| formula | space group | method | electronic DOS in a window of about ±0.2 eV centered on the Fermi energy [states/eV per atom] |
|---|---|---|---|
| lanthanum cobalt antimonide La3CoSb | Pm-3m | HISS | 0.618 |